Simulation summary

Co1 O5 Sr1 Te1 (C2/c, monoclinic) | r2SCAN+U | shortest Te–O distance: 1.91 angstrom | shortest Co–O distance: 1.95 angstrom | shortest Sr–O distance: 2.53 angstrom